First-principles data

1. orthorhombic Ge8 Mn11 (Pnma): r²SCAN bulk modulus K 80 GPa
2. orthorhombic Co2 Ga3 Y1 (Cmcm): r²SCAN magnetic moment per atom 0.00 μB/atom
3. triclinic Ag2 Ge1 Hg1 Se3 Te1 (010) surface (P1): r²SCAN γ_surf 0.22 J m⁻²
4. Sc3FeGe3 (C2/m): r²SCAN mean atomic volume 17.9 Å³ per atom
5. cubic Dy4 Ni1 Zn1 (F-43m): r²SCAN mean atomic volume 23.9 Å³ per atom
6. AuCu3-type ScIn3 (Pm-3m): the RPA on formation and cohesion (on r²SCAN's orbitals) RPA atomization energy per atom 3.17 eV atom⁻¹
7. rhombohedral Ca1 Se2 Sn1 (0001) surface (R-3m): r²SCAN+rVV10 ionization energy 4.48 eV
8. cubic Al1 Ni2 O4 (311) surface (Fd-3m): r²SCAN γ_surf 1.59 J m⁻²